Simulation summary

| Compound | Space group | System | Theory | Remark | Result |
|---|---|---|---|---|---|
| amorphous In-Ga-Zn oxide (In:Ga:Zn = 2:1:1) | - | O atom (bonded to 1 In, 1 Ga and 1 Zn; 3.99 Å from the defect) at interstitial H (charge +1; as a hydroxyl; nearest metals In at 2.6 Å, Ga at 2.6 Å, In at 2.6 Å, Ga at 2.6 Å and In at 2.9 Å) | r2SCAN | such values missed their lab check; a learned potential made the glass; includes a lasting rearrangement of the glass; the sign means little, as η is near 1 | ¹⁷O quadrupole coupling constant (C_Q) -5.17 MHz; η (EFG) 1 |
| Ti2N | P42/mnm | dissolved Ni, rich limits set by the pure elements or spontaneous vacancies, ignoring other compounds | optB86b-vdW on r2SCAN geometries | the same calculation in r2SCAN missed its lab check | Q (V_Ti mechanism, equilibrium, Ti-rich, from the most stable site) 6.28 eV; equilibrium activation energy Q for diffusion via Ti vacancies in the N-rich limit, measured from its lowest-energy site 3.51 eV |
| clean TiN (100) facet | - | trichloro(cyclopentadienyl)hafnium adsorbed, lateral cell area: 1.16 nm² | rev-vdW-DF2//r2SCAN+rVV10 | not checked against measurements | adsorption energy for molecular (undissociated) adsorption, negative if favourable -2.25 eV |
| 4H-SiC | P63mc | interstitial Si, net spin 1 μB at charge +1 and 0 μB at charge 0 | HISS | a lower state was found; one charge is never the lowest (negative U); such values missed their lab check | vertical emission energy for radiative capture of an electron by the defect in charge state +1 1.07 eV; Franck-Condon photoionization energy for electron release from charge 0 1.99 eV; vertical optical emission energy, defect to valence band, charge 0 before capture 1.69 eV; E_opt (vertical), hole photoionization to the valence band from charge +1 2.61 eV |
| bare W(110) | - | bis(ethylbenzene)molybdenum adsorbed on a full inhibitor layer of pyridine (bound by pyridine → C5H4N* + ½ H2; 4.7 per nm²), less one molecule per cell,, 1.48 nm² cell | r2SCAN+rVV10 | - | closest-contact distance r_min from adsorbate H to inhibitor H 2.19 Å; z-position of the precursor Mo relative to the top heavy atom of the undisturbed layer 2.6 Å; net Bader charge of the adsorbed molecule 0.07 e |
| HCl-adsorbed bixbyite In2O3(111) (3.4 HCl/nm², initially bare) | - | removal of one surface atom as InCl3(g), lateral cell area of 1.78 nm² | RPBE//r2SCAN+rVV10 | not checked against measurements; an upper bound | removal energy of the most easily removed site found, with surface species providing any ligands 1.33 eV |
| metallic rhodium (Rh) | Fm-3m | Rh divacancy | r2SCAN | not checked against measurements | binding energy E_b (isolated defects minus complex) for 2 × Rh vacancy 0.04 eV |
| elementary step CH3C(O)2CHC(CH3)O* + * → CH3C(O)2CHC(CH2)O* + H* on Mo(110) | - | - | harmonic transition-state theory on r2SCAN+rVV10//rev-vdW-DF2 | the same calculation in rev-vdW-DF2 missed its lab check on barriers | decadic logarithm of the forward rate coefficient in s⁻¹ at 200 °C 9.2; decadic logarithm of the forward rate coefficient in s⁻¹ at 300 °C 9.9; decadic logarithm of the forward rate coefficient in s⁻¹ at 400 °C 10.3; log10 of the reverse rate coefficient in s⁻¹ per surface site at 300 °C, for unit coverages of the reacting species 4.2 |
| amorphous Si36N22C28H54 (SiCN:H, [H] = 39 at.%) | - | reaction Si-H + HBr → Si-Br + H2 of one molecule with one Si-H bond, search over bonds of this kind, lowest result | PBE0-D3(BJ) on r2SCAN+rVV10 geometries | barely checked against measurements; the glass is a bond-switching model; probably about 0.2 eV too low, to judge by coupled cluster on molecules | energy of the activated complex relative to the free gas and the bare glass 0.30 eV |
| 2H-tungsten disulphide | P63/mmc | Mn in an interstitial position (Mn_{i}), Δμ_i = 0 for all elements, relative to the elemental phases | HSE06 | a lower state may be missing; a hybrid suits this metal reservoir poorly; not checked against measurements | defect formation energy with E_F halfway between the VBM and CBM 1.12 eV; preferred defect charge q with the electron chemical potential at mid-gap 2 e; defect formation energy ΔH_D,q (q = +2, E_F = E_V) -0.47 eV; defect formation energy ΔH_D,q (q = +1, E_F = E_V) 0.60 eV |
| single In atom on free-standing 1L 1H-MoS2 with one S vacancy in the upper face at ε = +4% (biaxial tension) | - | - | rev-vdW-DF2 on r2SCAN+rVV10 geometries | not checked against measurements; assumes that the spin changes freely | through-layer migration barrier for an atom landing on the upper face, relative to its landing site 4.45 eV; ΔE‡ for upward passage through the sheet, relative to the landing site on the lower face 4.28 eV |
| OH-terminated amorphous TiO2 (4.1 OH nm⁻²) | - | reaction Hf(MeCp)2Me(OMe) → Hf(MeCp)2(OMe)* + Me* (Hf(MeCp)2Me(OMe) = methoxo(methyl)bis(methylcyclopentadienyl)hafnium), lateral cell area: 1.46 nm² | ωB97M-V//r2SCAN+rVV10 | not checked against measurements; one patch of a glass that a learned potential made | energy of the adsorbed products relative to the separated reactants, with surface annealing -1.60 eV |
| corundum (aluminium oxide) | - | Ge in an interstitial position (Ge_{i}), at the lowest point of the migration energy curve | PBEsol | a rival form or path lies close; not checked against measurements | Ω_rel for q = +4 with E_F at the valence-band maximum 17.7 Å³; Ω_rel for q = +4 with E_F at the conduction-band minimum 50.5 Å³ |
| amorphous In-Ga-Zn-O (In:Ga:Zn = 4:2:3) | - | In atom (bonded to 6 O at 2.13 to 2.53 Å), pristine, quenched model 3 | r2SCAN | such values missed their lab check, which had only other elements; a learned potential made the glass | C_Q (e²qQ/h) of ¹¹⁵In -174 MHz; η (EFG) 0.21 |
| NH2/NH-terminated amorphous Si3N4 (4.3 NH2/nm², 4.3 NH/nm²) | - | Mo(CO)6 adsorbed on a full inhibitor layer of HCOOH (bound by HCOOH + NH2* → CHO2* + NH3; 4.3 per nm²), less one molecule per cell,, 1.16 nm² slab cell, gas phase at 10 Pa | transition-state theory on r2SCAN+rVV10 | not checked against measurements; one patch of a glass that a learned potential made; the slab has a lower form; with estimated vibrations | base-10 logarithm of the equilibrium fractional coverage of the intact adsorbate at 250 °C, without reactions -6.9 |
| interstitial oxygen in amorphous indium gallium zinc oxide (In:Ga:Zn = 1:1:2) | - | at a site where it rests at charge 0 as a peroxide ion, with O bonded to In at 2.17 Å, Zn at 2.25 Å, In at 2.31 Å, and O bonded to Zn at 1.95 Å, In at 2.12 Å, Fermi level at the conduction band minimum, against ½O2 | HISS | a learned potential made the glass; not checked against measurements, and a related check on crystals missed; one site in one model | defect formation energy, q = 0 0.94 eV; defect formation energy, q = -2 -2.38 eV |
| alpha-quartz SiO2 | P3221 | vacancy of O next to a vacancy of Si, net spin 0 μB at charge +2 and 1 μB at charge +1, in a metastable form at charge +1 | HISS | one charge is never the lowest (negative U) | total mass-weighted distortion ΔQ (+2/+1) 3.49 amu^½ Å; maximum atomic displacement between charge states +2 and +1 0.48 Å |
| Al(111) surface alloy with 25 at.% Si in the outermost layer | - | - | r2SCAN+rVV10 | the added element's arrangement is assumed | work function Φ 4.18 eV |
| zinc blende AlN co-doped with 12.5% Ca and 12.5% Zr on the cation sites | - | fully relaxed Al36Ca6Zr6N48 supercell, one special quasi-random structure | LDA | not checked against measurements | a 4.514 Å |
| oxygen-deficient Mg-doped rutile TiO2 (1 Ti-site Mg and 1 O vacancy in 8 f.u.) | - | most energetically favorable configuration examined, (001) film with +2% biaxial misfit strain, symmetry P1 | PBEsol | not checked against measurements | strain energy E_strain relative to the zero-stress cell 21.0 meV per formula unit; ½(σ_11 + σ_22) in the film plane (positive when tensile) 5.1 GPa |
| otherwise clean Ge(001)-2×1, strained by +1.5% in its plane | - | reaction Cl* + H* → HCl(g) (recombinative desorption) at neighbouring atoms of two dimers in one row (Ge-Cl and Ge-H), 2.64 nm² cell | RPBE//r2SCAN+rVV10 | r2SCAN+rVV10 missed its lab check on barriers | reaction barrier 1.24 eV; reverse barrier height with respect to the products in their adsorbed state 0.07 eV; overall energy barrier including desorption (largest rise from any state to a later one) 1.24 eV |
| aqueous [Zn(C3H2O4)(H2O)4] | - | octahedral, singlet, ligand bound by 2 carboxyl O; ligand, in any protonation state: malonate | B3LYP-D4/C-PCM with no outer waters | - | length of the O–H bond to the most positive H atom 0.971 Å; E_ZPE 397.0 kJ/mol; CN of Zn 6 |
| added Cu atom in a-Zr2Al2O7 | - | defect charge 0, energetically preferred site of each cell, arithmetic mean over cells | r2SCAN+rVV10 on r2SCAN geometries | not checked against measurements; a learned potential made the glass; charge or spin leaves the guest in some cells; the glass settled further in some cells | solution energy with bulk copper as the reference state 2.33 eV; formation energy with μ_Cu set to the energy of an isolated Cu atom -1.80 eV |
| Ce-doped m-HfO2 (P21/c), 6.25 cat% Ce | - | epitaxial constraint: polar phase (001), biaxial strain +3%, orientation of lowest energy for this phase, 1 SQS, Hf30Ce2O64 | r2SCAN+rVV10 | - | Q_Bader(Ce), mean 2.41 e; Q_Bader(Hf), mean 2.72 e; Q_Bader(O), mean -1.35 e |
| the gas-phase oxidative addition Ru(PhEt) + SiH4 → RuH(PhEt)(SiH3) | - | PhEt: ethylbenzene | PBE0-D3(BJ) on a saddle from the learned potential OrbMol-v2 | not checked against measurements; DFT didn't confirm this saddle | saddle-point electronic energy on the singlet PES relative to the reactant asymptote 39.8 kJ/mol |
| reaction of HF with SiF3–OGe(OH)3 (model compound for oxidized SiGe) that cleaves the Si–O linkage in aqueous solution | - | 1 M etchant, 3 more waters treated explicitly, associative channel | ωB97M-V/C-PCM//B3LYP-D4 | this method missed its lab check | Gibbs free energy of the reactant complex relative to the separated reactants at 25 °C 19.2 kJ/mol; relative Gibbs energy of TS1 (Si-F formation, 25 °C, separated reactants taken as zero) 42.5 kJ/mol; ΔG(INT1, adduct) at 25 °C relative to separated reactants 2.0 kJ/mol; Gibbs free energy ΔG at 25 °C of the second transition state, in which the Si–O bond forms and hydrogen is transferred, referenced to infinitely separated reactants 22.5 kJ/mol; Gibbs free energy change from the separated reactants to the second intermediate, an adduct, at 25 °C 9.9 kJ/mol; G(TS3, H transfer) − G(isolated reactants) at 25 °C 8.9 kJ/mol |
| an extra Sn atom in amorphous Ta4N5 | - | relaxed from the largest voids, mean over sites | PBEsol on r2SCAN geometries | not checked against measurements; a learned potential made the glass; the glass settled further at some sites | solution energy with bulk tin as the reference state 1.50 eV |
| OH⁻-induced Si–Si bond breaking in water at Si(OH)-Si underneath the dimer of the H-passivated Si9 cage mimicking Si(100) | - | 1 M etchant, 3 more waters treated explicitly, associative channel | ωB97M-V/C-PCM//B3LYP-D4 | this method missed its lab check | Gibbs free energy of the reactant complex relative to the separated reactants at 25 °C -21.1 kJ/mol; first transition-state free energy with respect to infinitely separated reactants (silicon–oxygen bond formation and hydrogen transfer, 25 °C) 31.9 kJ/mol; ΔG(INT1, adduct) at 25 °C relative to separated reactants -2.4 kJ/mol; Gibbs free energy of TS2 (Si–Si bond cleavage) relative to the separated reactants at 25 °C -0.6 kJ/mol; Gibbs energy of the 2nd intermediate with respect to the infinitely separated reactants at 25 °C (bond ruptured, new group attached to the centre) -23.8 kJ/mol; G(TS3, H transfer) − G(isolated reactants) at 25 °C -10.1 kJ/mol |
| the gas-phase reaction MoO2Cl2 + H2O → MoO2Cl(OH) + HCl | - | - | ωB97M(2)//PBE0-D3(BJ) | not checked against measurements; the barrier from the reactants' complex may be much higher | enthalpy of activation at 298 K (one step, relative to separated reactants) 49.1 kJ/mol |
| a-InGaZnO4 cooled at a rate of 3 × 10¹² K/s | - | H on metal at an O vacancy holding one H (charge +1) | HSE06 on r2SCAN geometries | such values missed their lab check, which had only other elements; a learned potential made the glass; some sites include a lasting rearrangement of the glass | size of the quadrupole coupling C_Q of ²H (mean over the 3 sites where it's bonded to 1 In and 1 Ga) 0.079 MHz; size of the quadrupole coupling C_Q of ²H (mean over the 5 sites where it's bonded to 1 In and 1 Zn) 0.049 MHz |
| gaseous Ti(OEt)3 | - | name: triethoxotitanium | binary-encounter-Bethe (BEB) theory on Hartree-Fock orbitals with an ωB97M-V threshold | not checked against measurements; Hartree-Fock's electronic state may differ from DFT's | electron-impact ionisation rate coefficient for Maxwellian electrons at kT = 2 eV 4.8e-16 m³/s; electron-impact ionisation rate coefficient for Maxwellian electrons at kT = 3 eV 3.6e-15 m³/s; electron-impact ionisation rate coefficient for Maxwellian electrons at kT = 5 eV 2.5e-14 m³/s; electron-impact ionisation rate coefficient for Maxwellian electrons at kT = 10 eV 1.4e-13 m³/s |
| interstitial hydrogen in amorphous indium gallium zinc oxide (In:Ga:Zn = 2:1:3) | - | 162-atom supercell, sample 6 | HSE06 | a learned potential made the glass; the activation energy is too high, to judge by measurements | effective long-range hopping barrier with the deepest site as energy zero, charge +1 1.50 eV |